First-principles data

Rb2SnOSe2 [C2/m] was studied in r²SCAN+rVV10, where its E_f equals -1.30 eV atom⁻¹.

Within DFT (r2SCAN), Tb6OsPt [P21/m] (remark: 4f moments left out) is found to have a net spin moment of 0.00 Bohr magnetons per atom.